Simulation summary

Q: What does r2SCAN give for a Ga atom (bonded to 4 O; 3.16 Å from the defect) at interstitial H (charge -1; as H on metal; nearest metals In at 1.8 Å, In at 2.0 Å, Ga at 2.7 Å, Ga at 2.9 Å and Ga at 3.0 Å) in In-Ga-O in the amorphous phase (In:Ga at. ratio 1:2) (remark: not checked against measurements; a learned potential made the glass; usually not the lowest form at this charge; without the cell's charged background, about 0.2 eV higher per unit of positive charge; with the core hole its sign may differ)?
A: The initial-state Ga 1s core-level binding energy shift relative to the Ga average in the defect-free film is 0.34 eV and the Ga 1s binding energy shift without final-state effects, relative to the same atom in the absence of the defect is 0.07 eV.

Q: What does r2SCAN give for a Ga atom (bonded to 4 O; 2.33 Å from the defect) at interstitial H (charge +1; as a hydroxyl; nearest metals Ga at 2.3 Å, Zn at 2.3 Å, Ga at 2.7 Å, Ga at 3.0 Å and Ga at 3.6 Å) in Ga-Zn-O in the amorphous phase (Ga:Zn at. ratio 5:1) (remark: not checked against measurements; a learned potential made the glass; without the cell's charged background, about 0.2 eV higher per unit of positive charge; with the core hole its sign may differ)?
A: The initial-state Ga 1s core-level binding energy shift relative to the Ga average in the defect-free film is -0.23 eV and the Ga 1s binding energy shift without final-state effects, relative to the same atom in the absence of the defect is -0.13 eV.

Q: What does r2SCAN give for a Ga atom (bonded to 4 O; 2.70 Å from the defect) at an O vacancy holding one H (charge +1; as H on metal; the missing O was bonded to 1 Ga and 3 Zn; nearest metals Zn at 1.7 Å, Zn at 2.1 Å, Ga at 2.7 Å, Zn at 2.7 Å and Ga at 3.5 Å) in amorphous phase of In-Ga-Zn-O with 1:3:6 cation stoichiometry (remark: not checked against measurements; a learned potential made the glass; without the cell's charged background, about 0.2 eV higher per unit of positive charge; with the core hole its sign may differ)?
A: The initial-state Ga 1s core-level binding energy shift relative to the Ga average in the defect-free film is 0.18 eV and the Ga 1s binding energy shift without final-state effects, relative to the same atom in the absence of the defect is 0.30 eV.

Task: estimate the r2SCAN result for a Ga atom (bonded to 4 O; 3.95 Å from the defect) at interstitial H (charge -1; as a hydroxyl; nearest metals Zn at 2.3 Å, Ga at 2.3 Å, In at 2.5 Å, Ga at 2.8 Å and Ga at 3.0 Å) in amorphous phase of In-Ga-Zn-O with 1:4:1 cation stoichiometry (remark: not checked against measurements; a learned potential made the glass; metals trap two of the electrons, and in HSE06 such forms are almost never as stable as charge +1; without the cell's charged background, about 0.2 eV higher per unit of positive charge; with the core hole its sign may differ).
Answer: initial-state Ga 1s core-level binding energy shift relative to the Ga average in the defect-free film -0.07 eV and Ga 1s binding energy shift without final-state effects, relative to the same atom in the absence of the defect 0.02 eV

Task: estimate the r2SCAN result for a Ga atom (bonded to 5 O; to 6 O without the defect; 2.33 Å from the defect) at an O vacancy (charge +2; the missing O was bonded to 3 Ga; nearest metals Ga at 2.0 Å, Ga at 2.0 Å, Ga at 2.3 Å, Ga at 2.8 Å and Ga at 3.0 Å) in In-Ga-O in the amorphous phase (In:Ga at. ratio 1:5) (remark: not checked against measurements; a learned potential made the glass; without the cell's charged background, about 0.2 eV higher per unit of positive charge; with the core hole its sign may differ).
Answer: initial-state Ga 1s core-level binding energy shift relative to the Ga average in the defect-free film 0.52 eV and Ga 1s binding energy shift without final-state effects, relative to the same atom in the absence of the defect 0.59 eV

Task: estimate the r2SCAN result for a Ga atom (bonded to 4 O; to 5 O without the defect; 3.75 Å from the defect) at an O vacancy holding two H (charge 0; as two H on metals; the missing O was bonded to 2 Ga and 1 Zn; nearest metals Ga at 1.7 Å, Zn at 1.8 Å, Ga at 2.1 Å, Ga at 3.0 Å and Ga at 3.3 Å) in amorphous Ga-Zn oxide (Ga:Zn = 2:1) (remark: not checked against measurements; a learned potential made the glass; with the core hole its sign may differ).
Answer: initial-state Ga 1s core-level binding energy shift relative to the Ga average in the defect-free film -0.13 eV and Ga 1s binding energy shift without final-state effects, relative to the same atom in the absence of the defect 0.04 eV

Q: What does r2SCAN give for a Ga atom (bonded to 4 O; 3.60 Å from the defect) at interstitial H (charge -1; as H on metal; nearest metals Ga at 1.5 Å, Ga at 2.6 Å, Ga at 2.6 Å, Ga at 2.7 Å and Ga at 3.4 Å) in amorphous form of Ga₂O₃ (remark: not checked against measurements; a learned potential made the glass; usually not the lowest form at this charge; without the cell's charged background, about 0.2 eV higher per unit of positive charge; with the core hole its sign may differ)?
A: The initial-state Ga 1s core-level binding energy shift relative to the Ga average in the defect-free film is -0.22 eV and the Ga 1s binding energy shift without final-state effects, relative to the same atom in the absence of the defect is -0.03 eV.

Q: What does r2SCAN give for a Ga atom (bonded to 4 O; to 5 O without the defect; 3.08 Å from the defect) at an O vacancy holding one H (charge -1; as H on metal; the missing O was bonded to 1 Ga and 3 Zn; nearest metals Ga at 1.6 Å, Zn at 1.8 Å, Zn at 2.1 Å, Zn at 2.7 Å and Ga at 3.2 Å) in amorphous Ga-Zn oxide (Ga:Zn = 1:5) (remark: not checked against measurements; a learned potential made the glass; metals trap two of the electrons, and in HSE06 such forms are almost never as stable as charge +1; without the cell's charged background, about 0.2 eV higher per unit of positive charge; with the core hole its sign may differ)?
A: The initial-state Ga 1s core-level binding energy shift relative to the Ga average in the defect-free film is 0.05 eV and the Ga 1s binding energy shift without final-state effects, relative to the same atom in the absence of the defect is -0.17 eV.

Task: estimate the r2SCAN result for a Ga atom (bonded to 4 O; 3.48 Å from the defect) at interstitial H (charge -1; as H on metal; nearest metals In at 1.8 Å, In at 2.3 Å, Ga at 2.4 Å, Ga at 2.7 Å and Ga at 3.1 Å) in amorphous phase of In-Ga-Zn-O with 1:3:2 cation stoichiometry (remark: not checked against measurements; a learned potential made the glass; usually not the lowest form at this charge; includes a lasting rearrangement of the glass; without the cell's charged background, about 0.2 eV higher per unit of positive charge; with the core hole its sign may differ).
Answer: initial-state Ga 1s core-level binding energy shift relative to the Ga average in the defect-free film -0.23 eV and Ga 1s binding energy shift without final-state effects, relative to the same atom in the absence of the defect -0.12 eV

Task: estimate the r2SCAN result for a Ga atom (bonded to 4 O; 3.93 Å from the defect) at interstitial H (charge -1; as a hydroxyl; nearest metals Ga at 2.3 Å, Zn at 2.6 Å, In at 2.7 Å, Ga at 2.7 Å and Ga at 3.0 Å) in amorphous phase of In-Ga-Zn-O with 3:2:1 cation stoichiometry (remark: not checked against measurements; a learned potential made the glass; it may ionize in a larger cell; metals trap two of the electrons, and in HSE06 such forms are almost never as stable as charge +1; without the cell's charged background, about 0.2 eV higher per unit of positive charge; with the core hole its sign may differ).
Answer: initial-state Ga 1s core-level binding energy shift relative to the Ga average in the defect-free film 0.21 eV and Ga 1s binding energy shift without final-state effects, relative to the same atom in the absence of the defect 0.04 eV

Q: What does r2SCAN give for a Ga atom (with a share of the trapped electrons; neighbours O at 1.88, 1.91 and 1.92 Å; nearest metal Zn at 2.58 Å; 1.63 Å from the defect) at an O vacancy with one H 2.2 Å away (charge -1; as H on metal; the missing O was bonded to 2 Ga and 1 Zn; the metals nearest to the vacant site are Ga at 1.6 Å, Zn at 1.7 Å, Ga at 2.7 Å, Zn at 3.1 Å and Zn at 3.2 Å) in amorphous phase of In-Ga-Zn-O with 1:1:2 cation stoichiometry (remark: not checked against measurements; a learned potential made the glass; metals trap two of the electrons, and in HSE06 such forms are almost never as stable as charge +1; includes a lasting rearrangement of the glass; without the cell's charged background, about 0.2 eV higher per unit of positive charge; with the core hole its sign may differ)?
A: The initial-state Ga 1s core-level binding energy shift relative to the Ga average in the defect-free film is -0.14 eV and the Ga 1s binding energy shift without final-state effects, relative to the same atom in the absence of the defect is -0.16 eV.

Q: What does r2SCAN give for a Ga atom (bonded to 5 O; 3.31 Å from the defect) at interstitial H (charge +1; as a hydroxyl; nearest metals Ga at 2.3 Å, Ga at 2.5 Å, Ga at 2.5 Å, Ga at 2.9 Å and Zn at 3.0 Å) in amorphous phase of In-Ga-Zn-O with 2:3:1 cation stoichiometry (remark: not checked against measurements; a learned potential made the glass; includes a lasting rearrangement of the glass; without the cell's charged background, about 0.2 eV higher per unit of positive charge; with the core hole its sign may differ)?
A: The initial-state Ga 1s core-level binding energy shift relative to the Ga average in the defect-free film is 0.03 eV and the Ga 1s binding energy shift without final-state effects, relative to the same atom in the absence of the defect is 0.11 eV.

Q: What does r2SCAN give for a Ga atom (bonded to 5 O; 3.70 Å from the defect) at an O vacancy with one H 4.4 Å away (charge +1; as H on metal; the missing O was bonded to 2 Ga and 1 Zn; the metals nearest to the vacant site are Ga at 1.8 Å, Ga at 2.0 Å, Zn at 2.7 Å, Zn at 2.9 Å and Zn at 3.2 Å) in amorphous InGaZnO₄ cooled from the melt at 3 K/ps (remark: not checked against measurements; a learned potential made the glass; without the cell's charged background, about 0.2 eV higher per unit of positive charge; with the core hole its sign may differ)?
A: The initial-state Ga 1s core-level binding energy shift relative to the Ga average in the defect-free film is 0.17 eV and the Ga 1s binding energy shift without final-state effects, relative to the same atom in the absence of the defect is -0.16 eV.

Q: What does r2SCAN give for a Ga atom (with a share of the trapped electrons; neighbours O at 1.85, 1.90 and 1.93 Å; nearest metal Ga at 2.48 Å; 1.8 Å from the defect) at an O vacancy (charge 0; the missing O was bonded to 1 In and 2 Ga; nearest metals Ga at 1.5 Å, Ga at 1.8 Å, In at 2.9 Å, In at 2.9 Å and Zn at 3.2 Å) in amorphous phase of In-Ga-Zn-O with 1:2:1 cation stoichiometry (remark: not checked against measurements; a learned potential made the glass; with the core hole its sign may differ)?
A: The initial-state Ga 1s core-level binding energy shift relative to the Ga average in the defect-free film is 0.02 eV and the Ga 1s binding energy shift without final-state effects, relative to the same atom in the absence of the defect is 0.10 eV.

Task: estimate the r2SCAN result for a Ga atom (bonded to 4 O; 3.31 Å from the defect) at interstitial H (charge -1; as H on metal; nearest metals Ga at 1.8 Å, In at 2.1 Å, In at 2.3 Å, In at 3.0 Å and Ga at 3.3 Å) in In-Ga-O in the amorphous phase (In:Ga at. ratio 1:1) (remark: not checked against measurements; a learned potential made the glass; usually not the lowest form at this charge; without the cell's charged background, about 0.2 eV higher per unit of positive charge; with the core hole its sign may differ).
Answer: initial-state Ga 1s core-level binding energy shift relative to the Ga average in the defect-free film -0.11 eV and Ga 1s binding energy shift without final-state effects, relative to the same atom in the absence of the defect -0.04 eV

Task: estimate the r2SCAN result for a Ga atom (bonded to 4 O; 3.28 Å from the defect) at an O vacancy (charge 0; the missing O was bonded to 1 Ga and 2 Zn; nearest metals Ga at 1.5 Å, Zn at 1.8 Å, Zn at 2.1 Å, Ga at 2.8 Å and Ga at 3.3 Å) in amorphous Ga-Zn oxide (Ga:Zn = 1:1) (remark: not checked against measurements; a learned potential made the glass; with the core hole its sign may differ).
Answer: initial-state Ga 1s core-level binding energy shift relative to the Ga average in the defect-free film 0.05 eV and Ga 1s binding energy shift without final-state effects, relative to the same atom in the absence of the defect 0.03 eV

Task: estimate the r2SCAN result for a Ga atom (bonded to 5 O; 2.47 Å from the defect) at interstitial H (charge +1; as a hydroxyl; nearest metals Ga at 2.5 Å, Zn at 2.6 Å, Zn at 2.7 Å, Ga at 2.8 Å and Zn at 3.0 Å) in Ga-Zn-O in the amorphous phase (Ga:Zn at. ratio 1:2) (remark: not checked against measurements; a learned potential made the glass; includes a lasting rearrangement of the glass; without the cell's charged background, about 0.2 eV higher per unit of positive charge; with the core hole its sign may differ).
Answer: initial-state Ga 1s core-level binding energy shift relative to the Ga average in the defect-free film 0.35 eV and Ga 1s binding energy shift without final-state effects, relative to the same atom in the absence of the defect 0.15 eV

Q: What does r2SCAN give for a Ga atom (bonded to 4 O; 3.70 Å from the defect) at an O vacancy with one H 2.6 Å away (charge -1; as H on metal; the missing O was bonded to 3 In; the metals nearest to the vacant site are In at 1.7 Å, In at 1.8 Å, In at 2.3 Å, In at 3.1 Å and Ga at 3.4 Å) in amorphous phase of In-Ga-Zn-O with 2:1:1 cation stoichiometry (remark: not checked against measurements; a learned potential made the glass; it may ionize in a larger cell; metals trap two of the electrons, and in HSE06 such forms are almost never as stable as charge +1; without the cell's charged background, about 0.2 eV higher per unit of positive charge; with the core hole its sign may differ)?
A: The initial-state Ga 1s core-level binding energy shift relative to the Ga average in the defect-free film is -0.27 eV and the Ga 1s binding energy shift without final-state effects, relative to the same atom in the absence of the defect is -0.24 eV.

Task: estimate the r2SCAN result for a Ga atom (bonded to 4 O; 3.69 Å from the defect) at interstitial H (charge -1; as H on metal; nearest metals In at 1.7 Å, In at 2.1 Å, In at 2.9 Å, Ga at 3.0 Å and In at 3.6 Å) in In-Ga-O in the amorphous phase (In:Ga at. ratio 3:1) (remark: not checked against measurements; a learned potential made the glass; usually not the lowest form at this charge; includes a lasting rearrangement of the glass; without the cell's charged background, about 0.2 eV higher per unit of positive charge; with the core hole its sign may differ).
Answer: initial-state Ga 1s core-level binding energy shift relative to the Ga average in the defect-free film -0.11 eV and Ga 1s binding energy shift without final-state effects, relative to the same atom in the absence of the defect 0.07 eV

Task: estimate the r2SCAN result for a Ga atom (bonded to 4 O; 3.86 Å from the defect) at interstitial H (charge +1; as a hydroxyl; nearest metals Zn at 2.5 Å, Zn at 2.5 Å, Ga at 2.5 Å, In at 2.7 Å and In at 3.2 Å) in amorphous phase of In-Ga-Zn-O with 2:1:2 cation stoichiometry (remark: not checked against measurements; a learned potential made the glass; without the cell's charged background, about 0.2 eV higher per unit of positive charge; with the core hole its sign may differ).
Answer: initial-state Ga 1s core-level binding energy shift relative to the Ga average in the defect-free film 0.01 eV and Ga 1s binding energy shift without final-state effects, relative to the same atom in the absence of the defect 0.10 eV

Q: What does r2SCAN give for a Ga atom (bonded to 4 O; 3.96 Å from the defect) at an O vacancy holding one H (charge +1; as H on metal; the missing O was bonded to 1 In and 2 Zn; nearest metals Zn at 1.9 Å, Zn at 2.0 Å, In at 2.1 Å, In at 3.3 Å and Ga at 3.4 Å) in amorphous phase of In-Ga-Zn-O with 3:1:2 cation stoichiometry (remark: not checked against measurements; a learned potential made the glass; without the cell's charged background, about 0.2 eV higher per unit of positive charge; with the core hole its sign may differ)?
A: The initial-state Ga 1s core-level binding energy shift relative to the Ga average in the defect-free film is 0.22 eV and the Ga 1s binding energy shift without final-state effects, relative to the same atom in the absence of the defect is 0.10 eV.